Task: estimate the MACE-MPA-0 (machine-learned potential) result for the Li_i^0 defect in GeSc2Se4 (space group R3m, rhombohedral) (28 atoms per supercell, pure elements as reference) (remark: doubtful: it includes the strain energy of another functional's geometry).
Answer: formation energy E_f -1.7 eV

Task: estimate the optPBE-vdW result for a film with its surfaces parallel to the (100) planes of Ag4Zn5 (around 8 Å thick, {110} surface in the parent cubic setting, substitutional Au on the outermost Ag sites).
Answer: computed E_gap 0.0 eV

Task: estimate the PET-OMat-S (machine-learned potential) result for L21 AlCo2Nb.
Answer: volume per atom 13 Å3/atom

Q: What does LDA give for layered perovskite O4RuSr2(001) (19.0 Å thick)?
A: The workfunction is 2.7 eV.